Computed values

According to HSE06 on r2SCAN geometries, a Ga atom (neighbours O at 1.81, 1.81 and 1.87 Å; H at 1.66 Å; nearest metal Zn at 3.03 Å; 1.66 Å from the defect) at an O vacancy holding one H (charge +1; as H on metal; the missing O was bonded to 2 In and 1 Ga; nearest metals Ga at 2.0 Å, In at 2.1 Å, In at 2.7 Å, Ga at 3.0 Å and Zn at 3.3 Å) in a-InGaZnO₄ (low density, 5.53 g/cc) (remark: such values missed their lab check; a learned potential made the glass) has a ⁷¹Ga NMR quadrupolar coupling parameter C_Q of 17.6 MHz and an asymmetry η_Q of the quadrupole coupling tensor of 0.66.